Simulation summary

| compound | system | theory | remark | result |
|---|---|---|---|---|
| Cu2O(100) with bridging OH at an areal density of 5.6/nm², standing in for copper's native oxide | reaction Ru(tmm)(CO)3 → C7H5O3Ru* + H* (by C-H scission; Ru(tmm)(CO)3 = tricarbonyl(trimethylenemethane)ruthenium), lateral cell area 1.43 nm², under 10 Pa of gas | transition-state theory on optB88-vdW//r²SCAN+rVV10 | r2SCAN+rVV10 missed its lab check on sticking probabilities; a by-product's leaving isn't counted; a lower path may exist; the product can fall back, so it assumes a further step that takes 1 s; with estimated vibrations | log10 of the net rate per site in s⁻¹ at 150 °C, ignoring competing reactions -11.6; log10 of the net rate per site in s⁻¹ at 250 °C, ignoring competing reactions -12.0; log10 of the net rate per site in s⁻¹ at 350 °C, ignoring competing reactions -12.3; log10 of the net rate per site in s⁻¹ at 450 °C, ignoring competing reactions -12.5 |
| OH-terminated amorphous TiO2 (4.1 OH nm⁻²) | reaction C5H13O2Si* + H* → C3H8 + C2H6O2Si* at a full inhibitor layer of trimethoxy(propyl)silane (bound by Si(nPr)(OMe)3 + H* → SiC5H13O2* + CH4O; 2.0 per nm²), 1.46 nm² of surface per supercell | transition-state theory on ωB97M-V//r²SCAN+rVV10 | r2SCAN+rVV10 missed its lab check on layers' densities and losses; a higher saddle may lie on the way; one patch of a glass that a learned potential made; other bonds change too; the loss may only thin the layer | log10 of the net rate per site in s⁻¹ at 150 °C, ignoring competing reactions -11.7; log10 of the net rate per site in s⁻¹ at 250 °C, ignoring competing reactions -6.9; log10 of the net rate per site in s⁻¹ at 350 °C, ignoring competing reactions -3.6; log10 of the net rate per site in s⁻¹ at 450 °C, ignoring competing reactions -1.3 |
| amorphous Si3N4 with 4.3 NH2 and 4.3 NH per nm² | reaction N-H* + MoO2Br2 → N-MoO2Br* + HBr at a full inhibitor layer of acetylacetone (enol) (bound by Hacac + NH2* → C5H7O2* + NH3; 3.4 per nm²), 1.16 nm² cell, gas at 10 Pa | transition-state theory on rev-vdW-DF2//r²SCAN+rVV10 | not checked against measurements; a higher saddle may lie on the way; an unconfirmed saddle; its edge-sharing tetrahedra may be unusually reactive; one patch of a glass that a learned potential made; other bonds change too; the separated products may be too high; the slab has a lower form; with estimated vibrations | log10 of the net rate per site in s⁻¹ at 250 °C, ignoring competing reactions -15.9; log10 of the net rate per site in s⁻¹ at 400 °C, ignoring competing reactions -12.4; log10 of the net rate per site in s⁻¹ at 550 °C, ignoring competing reactions -10.2 |
| bare Ru(0001) surface | reaction Ru(EtCp)(NC4H4) → Ru(EtCp)* + NC4H4* (Ru(EtCp)(NC4H4) = (ethylcyclopentadienyl)(pyrrolyl)ruthenium) at a full inhibitor layer of acetylacetone (enol) (bound by Hacac → C5H7O2* + ½ H2; 2.5 per nm²), less one molecule per cell,, lateral cell area 1.57 nm², under 10 Pa of gas | transition-state theory on rev-vdW-DF2//r²SCAN+rVV10 | not checked against measurements; the inhibitors move aside, over an unknown barrier; the product can fall back, so it assumes a further step that takes 1 s; with estimated vibrations | log10 of the net rate per site in s⁻¹ at 150 °C, ignoring competing reactions 1.3; log10 of the net rate per site in s⁻¹ at 250 °C, ignoring competing reactions -1.3; log10 of the net rate per site in s⁻¹ at 350 °C, ignoring competing reactions -3.2 |
| methylated amorphous SiO2 with 2.8 Si-CH3/nm² and 1.4 OH/nm² (model of SiOCH) | reaction [C8H17O3P]H* + RuO4 → [C8H17O3P]ORuO2(OH)* at a full inhibitor layer of octylphosphonic acid (bound by OctPO3H2 + OH* → PC8H18O3* + H2O; 0.7 per nm²), lateral cell area 1.45 nm², under 10 Pa of gas | transition-state theory on HSE06-D3(BJ)//r²SCAN+rVV10 | not checked against measurements; its electronic state is in doubt; one patch of a glass that a learned potential made; the slab may have a lower form; with estimated vibrations | log10 of the net rate per site in s⁻¹ at 150 °C, ignoring competing reactions -4.7; log10 of the net rate per site in s⁻¹ at 250 °C, ignoring competing reactions -3.7; log10 of the net rate per site in s⁻¹ at 350 °C, ignoring competing reactions -2.9 |
| bare Cu(111) surface | reaction [C4H9S]* + Ru(dmbd)(CO)3 → [C4H9S]Ru(dmbd)(CO)2* + CO (Ru(dmbd)(CO)3 = tricarbonyl(2,3-dimethylbutadiene)ruthenium) at a full inhibitor layer of butanethiol (bound by BuSH → C4H9S* + ½ H2; 6.1 per nm²), lateral cell area 1.48 nm², under 10 Pa of gas | transition-state theory on optB88-vdW//r²SCAN+rVV10 | not checked against measurements; from a constrained structure, not a true saddle; the final products' energy is unknown; with estimated vibrations | log10 of the net rate per site in s⁻¹ at 150 °C, ignoring competing reactions -86.9; log10 of the net rate per site in s⁻¹ at 250 °C, ignoring competing reactions -71.0; log10 of the net rate per site in s⁻¹ at 350 °C, ignoring competing reactions -60.1 |
| bare Mo(110) surface | reaction Mo(CO)6 → Mo(CO)5* + CO*, lateral cell area 1.12 nm², under 10 Pa of gas | transition-state theory on optB88-vdW//r²SCAN+rVV10 | r2SCAN+rVV10 missed its lab check on sticking probabilities; a higher saddle may lie on the way; the adsorbed molecule has a nearly broken bond | log10 of the net rate per site in s⁻¹ at 150 °C, ignoring competing reactions 4.2; log10 of the net rate per site in s⁻¹ at 250 °C, ignoring competing reactions 4.1; log10 of the net rate per site in s⁻¹ at 350 °C, ignoring competing reactions 4.1; log10 of the net rate per site in s⁻¹ at 450 °C, ignoring competing reactions 3.9 |
| OH-terminated amorphous HfO2 (6.7 OH nm⁻²) | reaction Hf(NEtMe)4 → HfC12H32N4(H)* (in which the surface's O-H bond parts, with what it took from the surface in brackets; Hf(NEtMe)4 = tetrakis(ethylmethylamido)hafnium) at a full inhibitor layer of (dimethylamino)trimethylsilane (bound by SiMe3(NMe2) + H* → SiC3H9* + C2H7N; 2.5 per nm²), less one molecule per cell,, lateral cell area 1.19 nm², under 10 Pa of gas | transition-state theory on rev-vdW-DF2//r²SCAN+rVV10 | not checked against measurements; a product has no bond to the surface, and might desorb; crowded by its periodic images; one patch of a glass that a learned potential made; the product can fall back, so it assumes a further step that takes 1 s; with estimated vibrations | log10 of the net rate per site in s⁻¹ at 150 °C, ignoring competing reactions -10.6; log10 of the net rate per site in s⁻¹ at 250 °C, ignoring competing reactions -12.5; log10 of the net rate per site in s⁻¹ at 350 °C, ignoring competing reactions -13.7 |
| bare W(110) surface | reaction [C5H7O2]* + Ta(NMe2)5 → NMe2* + [C5H7O2]Ta(NMe2)4* (Ta(NMe2)5 = pentakis(dimethylamido)tantalum) at a full inhibitor layer of acetylacetone (enol) (bound by Hacac → C5H7O2* + ½ H2; 2.7 per nm²), less one molecule per cell,, lateral cell area 1.48 nm², under 10 Pa of gas | transition-state theory on optB88-vdW//r²SCAN+rVV10 | not checked against measurements; from a constrained structure, not a true saddle; the final products' energy is unknown; with estimated vibrations | log10 of the net rate per site in s⁻¹ at 150 °C, ignoring competing reactions -32.7; log10 of the net rate per site in s⁻¹ at 250 °C, ignoring competing reactions -27.7; log10 of the net rate per site in s⁻¹ at 350 °C, ignoring competing reactions -24.2 |
| amorphous Al2O3 with 7.2 OH per nm² | reaction [C4H10Si]H* + MoCl5 → [C4H10Si]MoCl4* + HCl at a full inhibitor layer of butylsilane (bound by SiH3(nBu) + H* → SiC4H11* + H2; 2.7 per nm²), less one molecule per cell,, 1.11 nm² cell, gas at 10 Pa | transition-state theory on optB88-vdW//r²SCAN+rVV10 | not checked against measurements; one patch of a glass that a learned potential made; the slab has a lower form; with estimated vibrations | log10 of the net rate per site in s⁻¹ at 250 °C, ignoring competing reactions 0.6; log10 of the net rate per site in s⁻¹ at 400 °C, ignoring competing reactions 0.4; log10 of the net rate per site in s⁻¹ at 550 °C, ignoring competing reactions 0.3 |
| amorphous MoO3 with an OH density of 4.1 nm⁻², as a model of native Mo oxide | reaction O-[C3H9Si]* + HfCl4 → O-HfCl3* + [C3H9Si]Cl at a full inhibitor layer of (dimethylamino)trimethylsilane (bound by SiMe3(NMe2) + H* → SiC3H9* + C2H7N; 2.7 per nm²), lateral cell area 1.46 nm², under 10 Pa of gas | transition-state theory on optB88-vdW//r²SCAN+rVV10 | not checked against measurements; an unconfirmed saddle; one patch of a glass that a learned potential made; with estimated vibrations | log10 of the net rate per site in s⁻¹ at 150 °C, ignoring competing reactions -6.4; log10 of the net rate per site in s⁻¹ at 250 °C, ignoring competing reactions -5.3; log10 of the net rate per site in s⁻¹ at 350 °C, ignoring competing reactions -4.6 |
| pristine TiN(100) | reaction Mo(MeCp)(CO)2(NO) → O* + C8H7MoNO2* (Mo(MeCp)(CO)2(NO) = dicarbonyl(methylcyclopentadienyl)(nitrosyl)molybdenum) at a full inhibitor layer of acetylacetone (enol) (bound by Hacac → C5H7O2* + ½ H2; 3.4 per nm²), less one molecule per cell,, lateral cell area 1.78 nm², under 10 Pa of gas | transition-state theory on r²SCAN+rVV10 | not checked against measurements; from a constrained structure, not a true saddle; the rate leaves out the wait in a deeper state, so may be far too fast; the top may be a constrained point on the way into the layer; with estimated vibrations | log10 of the net rate per site in s⁻¹ at 150 °C, ignoring competing reactions -2.0; log10 of the net rate per site in s⁻¹ at 250 °C, ignoring competing reactions -2.2; log10 of the net rate per site in s⁻¹ at 350 °C, ignoring competing reactions -2.3 |
| H-terminated Si(100)-(2×1), one H per surface dimer atom | reaction Si-H* + HfCl4 → Si-HfCl3* + HCl, lateral cell area 1.18 nm², under 10 Pa of gas | transition-state theory on rev-vdW-DF2//r²SCAN+rVV10 | this method missed its lab check on sticking probabilities; with estimated vibrations | log10 of the net rate per site in s⁻¹ at 150 °C, ignoring competing reactions -15.6; log10 of the net rate per site in s⁻¹ at 250 °C, ignoring competing reactions -12.7; log10 of the net rate per site in s⁻¹ at 350 °C, ignoring competing reactions -10.7; log10 of the net rate per site in s⁻¹ at 450 °C, ignoring competing reactions -9.3 |
| clean NiSi(010) (Pnma setting, b the shortest axis) | reaction MoCl5 → MoCl4* + Cl* at a full inhibitor layer of aniline (bound by aniline → C6H6N* + H*; 2.7 per nm²), less one molecule per cell,, lateral cell area 1.13 nm², under 10 Pa of gas | transition-state theory on rev-vdW-DF2//r²SCAN+rVV10 | not checked against measurements; an upper limit; other bonds change too; the slab has a lower form; with estimated vibrations | log10 of the net rate per site in s⁻¹ at 250 °C, ignoring competing reactions 4.1; log10 of the net rate per site in s⁻¹ at 400 °C, ignoring competing reactions 4.1; log10 of the net rate per site in s⁻¹ at 550 °C, ignoring competing reactions 4.0 |